First-principles data

Formula  Space group  Case  Method  Elastic strain energy [meV/atom]  Average in-plane stress (tensile positive) [GPa]
ordered W0.5Mo0.5Si2  P2  +1.5% isotropic strain within the (100) plane  PBEsol  9.353  7.362